MgInAlO4 (P4122)
functional: DFT (r2SCAN)
G-modulus: 75.5 GPa
elastic modulus (E): 199 GPa
Poisson ratio: 0.32
density ρ: 5.05 g/cm^3
incompressibility K: 182 GPa
universal anisotropy: 1.7

tetragonal CaPt₂Al₂ (I4/mmm)
functional: DFT (r2SCAN)
G-modulus: 33.3 GPa
elastic modulus (E): 90.7 GPa
Poisson ratio: 0.36
density ρ: 8.59 g/cm^3
incompressibility K: 109 GPa
universal anisotropy: 0.23

monoclinic BeGeAsP (Cc)
functional: DFT (r2SCAN)
G-modulus: 64.5 GPa
elastic modulus (E): 154 GPa
Poisson ratio: 0.19
density ρ: 4.19 g/cm^3
incompressibility K: 83.7 GPa
universal anisotropy: 0.27

monoclinic Ca₂CuF₈ (C2/m)
functional: DFT (r2SCAN)
G-modulus: 20.8 GPa
elastic modulus (E): 56.9 GPa
Poisson ratio: 0.37
density ρ: 3.47 g/cm^3
incompressibility K: 71.1 GPa
universal anisotropy: 15

rhombohedral Mg₂RuZn₃ (R3̄m)
functional: DFT (r2SCAN)
G-modulus: 49.2 GPa
elastic modulus (E): 127 GPa
Poisson ratio: 0.29
density ρ: 6.09 g/cm^3
incompressibility K: 100 GPa
universal anisotropy: 0.50

hexagonal Ba₂CuAgAs₂ (P6̄m2)
functional: r2SCAN+rVV10
G-modulus: 35.4 GPa
elastic modulus (E): 87.8 GPa
Poisson ratio: 0.24
density ρ: 6.31 g/cm^3
incompressibility K: 55.2 GPa
universal anisotropy: 0.10

tetragonal Cu₂PdSiSe₄ (I4̄2m)
functional: DFT (r2SCAN)
G-modulus: 17.9 GPa
elastic modulus (E): 49.7 GPa
Poisson ratio: 0.39
density ρ: 5.69 g/cm^3
incompressibility K: 74.0 GPa
universal anisotropy: 0.44

Mg2ZnIn (P4/mmm)
functional: DFT (r2SCAN)
G-modulus: 22.7 GPa
elastic modulus (E): 59.3 GPa
Poisson ratio: 0.31
density ρ: 4.74 g/cm^3
incompressibility K: 51.5 GPa
universal anisotropy: 0.12

monoclinic LaIrC₂ (Cc)
functional: DFT (r2SCAN)
G-modulus: 64.5 GPa
elastic modulus (E): 172 GPa
Poisson ratio: 0.33
density ρ: 9.68 g/cm^3
incompressibility K: 166 GPa
universal anisotropy: 0.77

rhombohedral LiZnAsO₄ (R3)
functional: DFT (r2SCAN)
G-modulus: 27.2 GPa
elastic modulus (E): 73.2 GPa
Poisson ratio: 0.34
density ρ: 3.94 g/cm^3
incompressibility K: 78.4 GPa
universal anisotropy: 0.51

AuP2 (Cmmm)
functional: DFT (r2SCAN)
G-modulus: 23.2 GPa
elastic modulus (E): 64.4 GPa
Poisson ratio: 0.39
density ρ: 7.50 g/cm^3
incompressibility K: 93.8 GPa
universal anisotropy: 8.8

orthorhombic HfTa₂C₂ (Immm)
functional: DFT (r2SCAN)
G-modulus: 145 GPa
elastic modulus (E): 359 GPa
Poisson ratio: 0.24
density ρ: 13.7 g/cm^3
incompressibility K: 225 GPa
universal anisotropy: 0.60